First-principles data

At the LAK level, ZrSiC2 (Pmc21, No. 26) (remark: doubtful: it includes the strain energy of another functional's geometry) shows a formation energy of -0.20 eV atom⁻¹.
According to DD-r2SCANH, C9H11NO3 (P1) (at 2 GPa) has a theoretical bandgap of 5.99 eV.
At the PBEsol level, Ta2Ir5Co (Amm2, No. 38) (under biaxial strain of -1% in the (001) plane) shows a V/N of 14.1 Å3/atom.
According to OFR2, Au2Ge (Fm-3m, No. 225) has a formation energy of 0.11 eV atom⁻¹.
According to PET-MAD-S 1.6 (machine-learned potential), RuIn3 (P42/mnm, No. 136) (+0.5% [100] uniaxial strain) has an elastic strain energy of 0.212 meV per atom and a uniaxial stress σ (positive in tension) of 0.596 GPa.
According to r2SCAN, KScTi2O6 (P4/mmm) (at 6 GPa) has a lattice constant a of 3.809 Å, a cell parameter along the c axis of 7.571 Å, a volumetric mass density of 4.169 g/cm^3, a nearest-neighbor distance averaged over all atoms of 2.043 Å and an average distance from the Ti site to its 6 nearest neighbors of 1.913 Å.
At the PBEsol level, Au2Al (P63/mmc, No. 194) shows a V/N of 16.3 Å3/atom.
According to PBEsol, Ta2MnAu9 (P4/mmm, No. 123) (remark: without LO-TO splitting) has a highest Γ-point phonon frequency of 155 cm^-1.